DFT results

Compound	System	Functional	Remark	ΔE_seg (bulk Ru substitutional reference, negative = exothermic segregation) [eV]
Cl at the symmetric [1-100] tilt grain boundary with (11-22) boundary plane in hcp Ru	substituted for Ru where the boundary is most open, one solute atom per 0.95 nm² of grain boundary	DFT-r2SCAN	this method missed its lab check	-0.59